* Rb2Li2TiS4 (P42/mcm): r²SCAN+rVV10 shifted to the HSE06 gap static index of refraction (electronic only) 2.02, high-frequency dielectric constant 4.07, real part of the complex refractive index at 589 nm 2.11, long-wavelength birefringence 0.014, optical birefringence at 589 nm 0.018, Vd 15
* CaSnF6 (R-3, #148): r²SCAN shifted to the HSE06 gap static index of refraction (electronic only) 1.38, high-frequency dielectric constant 1.89, real part of the complex refractive index at 589 nm 1.38, long-wavelength birefringence 0.001, optical birefringence at 589 nm 0.001, Vd 92
* KNa2ZnF5 (Immm, #71): r²SCAN shifted to the HSE06 gap static index of refraction (electronic only) 1.39, high-frequency dielectric constant 1.93, real part of the complex refractive index at 589 nm 1.40, long-wavelength birefringence 0.011, optical birefringence at 589 nm 0.011, Vd 97
* Sr3TeO6 (P21/c): r²SCAN shifted to the HSE06 gap static index of refraction (electronic only) 1.81, high-frequency dielectric constant 3.27, real part of the complex refractive index at 589 nm 1.83, long-wavelength birefringence 0.014, optical birefringence at 589 nm 0.015, Vd 50